Calculated properties

## CoNi4 [R-3m], (10-11) surface, 4.2 Å film
PBEsol results
density of states within about 0.2 eV of the Fermi level: 1.627 states/eV per atom
spin polarisation near the Fermi level: -79.63 %
largest spin moment on one atom: 1.827 μB